Compound, Symmetry, Case, Functional, Shortest O-B distance [Å], Distance of O from the nearest ideal B site [Å]
HfB2, P6/mmm, "O in an interstitial position, energetically preferred site, O with 1 neighboring B", DFT (r2SCAN), 1.43, 1.28